HSE06 (relaxed in HSE06) predicts that N on O's site in amorphous InGaZnO4 of low density (5.24 g/cm³) (at an O site originally bonded to Ga at 1.86 Å, Ga at 1.90 Å, Zn at 2.03 Å, Zn at 2.27 Å) (remark: a learned potential made the glass; not checked against measurements, and a related check on crystals missed; one site in one model) has an E_CBM - E(0/-) of 1.39 eV and an E(0/-) - E_VBM of 1.11 eV.

transition-state theory on rev-vdW-DF2//r2SCAN+rVV10 gives the reaction NH2* + imidazole → N2C3H3* + NH3 on amorphous Si₃N₄, surface groups: 4.3 NH₂/nm² + 4.3 NH/nm² (supercell area 1.16 nm², p_gas = 10 Pa) (remark: this method missed its lab check on sticking probabilities; its edge-sharing tetrahedra may be unusually reactive; one patch of a glass that a learned potential made; other bonds change too; the slab has a lower form; with estimated vibrations) an Arrhenius activation energy of the reaction from the adsorbed state at 250 °C of 1.65 eV, a common logarithm of the forward reaction rate coefficient (per second, from the adsorbed state) at 250 °C of -3.5, a base-10 logarithm of the reverse rate coefficient in s⁻¹ at 250 °C of 0.6 and a log10 of the reactive sticking coefficient at 250 °C of -13.1.

rev-vdW-DF2 gives cleavage of hydrogen from surface-bound SiH₃, with SiH₂ and H both staying adsorbed, on CoSi₂(111) terminated by silicon a Si-H bond length in the transition state (breaking bond) of 2.16 Å, an absolute value of the transition-state imaginary frequency, frozen slab of 227 cm-1, a net charge on the adsorbate at the saddle point (Bader partitioning) of -0.31 e and a zero-point energy correction to the forward activation energy of -0.05 eV.

RPBE-D3//r2SCAN+rVV10 predicts that SiCl₄ adsorbed on OH-terminated amorphous HfO₂ (6.7 OH nm⁻²) (coverage 0.84 per nm², reacted: split into SiCl3 (on O) and Cl (on Hf), 1 Si-Cl bond opened) (remark: not checked against measurements; one small patch, and a learned potential made the glass; other products may be lower) has an adsorption energy of the reacted state relative to the gas-phase molecule (negative if exothermic) of -1.63 eV.

rev-vdW-DF2 gives the SiH₂(CH₃)₂/Co(0001) adsorption system (remark: some starts fell apart, so it may be short-lived) a C-Si bond length of the adsorbed species of 1.88 Å and a Si-H bond length of the adsorbed species of 1.50 Å.

harmonic transition-state theory on RPBE//rev-vdW-DF2 predicts that the surface reaction SiClF₂_ads → SiF₂_ads + Cl_ads on CoSi(100), Co/Si termination has a log10 of the rate constant of the forward reaction in s⁻¹ at 200 °C of 11.7, a log10 of the rate constant of the forward reaction in s⁻¹ at 300 °C of 11.9, a log10 of the rate constant of the forward reaction in s⁻¹ at 400 °C of 12.1 and a log10 of the reverse rate constant in s⁻¹ at 300 °C, per site at unit coverages of 12.3.

HSE06 predicts that Pd incorporated on the Al sublattice (Pd(Al)) in alpha-Al₂O₃ [R3̄c, rhombohedral] (ground-state configuration in each charge state) (remark: not checked against measurements) has a charge-state -1 relaxation volume, Fermi level pinned to the valence band edge of 10.7 Å^3 and a relaxation volume (charge state -1, electron reservoir at the CBM) of 2.5 Å^3.

r2SCAN-D4//ωB97X-D3(BJ) predicts that the electron-induced dipolar dissociation of gaseous Ta(GeH₃)Cl₄ into Cl⁻ and Ta(GeH₃)Cl₃⁺ (remark: not checked against measurements) has a thermochemical onset at 0 K of 7.42 eV.

r2SCAN predicts that an O atom (bonded to 1 Ga and 2 Zn; 2.74 Å from the defect) at interstitial H (charge -1; as H on metal; nearest metals Zn at 1.7 Å, In at 2.0 Å, Zn at 2.5 Å, Ga at 3.1 Å and Zn at 3.1 Å) in amorphous indium gallium zinc oxide with an atomic ratio of In:Ga:Zn = 1:1:2 (remark: not checked against measurements; a learned potential made the glass; usually not the lowest form at this charge; without the cell's charged background, about 0.2 eV higher per unit of positive charge; with the core hole its sign may differ) has an initial-state O 1s core-level binding energy shift relative to the O average in the defect-free film of -0.32 eV and an initial-state contribution to the O 1s binding energy shift, referenced to the same atom with no defect present of -0.14 eV.

transition-state theory on HSE06-D3(BJ)//r2SCAN+rVV10 gives the reaction O-H* + HfCp(OMe)3 → O-Hf(OMe)3* + CpH (HfCp(OMe)3 = (cyclopentadienyl)trimethoxohafnium) on amorphous TiO₂ with 4.1 OH/nm² (supercell area 1.46 nm², p_gas = 10 Pa) (remark: r2SCAN+rVV10 missed its lab check on sticking probabilities; a higher saddle may lie on the way; one patch of a glass that a learned potential made; with estimated vibrations) a common logarithm of the forward reaction rate coefficient (per second, from the adsorbed state) at 250 °C of 4.0.

ωB97M-V//ωB97X-D3(BJ) gives the gas-phase dissociation RuCl2(CO) → RuCl2 + CO (remark: not checked against measurements) a 0 K bond dissociation energy of 1.13 eV.

rev-vdW-DF2 gives As in place of one Ru atom in the top plane of the stepped Ru(10-15) surface an As height above the topmost atoms of the clean surface of 0.05 Å, an off-center displacement of As of 0.06 Å, a closest arsenic–ruthenium contact distance of 2.59 Å, an atoms-in-molecules (AIM) charge of arsenic of -0.20 e and a maximum host-atom displacement Δr_max of 0.10 Å.